DFT results

Formula & Space group & System & Theory & Result \\
\hline
LaPd$_8$In$_2$(010) slab & No. 2 & 12.3 Å film & DFT (PBEsol) & near-Fermi-level density of states (DOS, window half-width ≈ 0.2 eV) 0.433 states/eV per atom \\
Hf3PdNi2Al3 & P-62m & (10-10) surface, 18.0 Å film & HSE06 hybrid DFT & work function 4.00 eV \\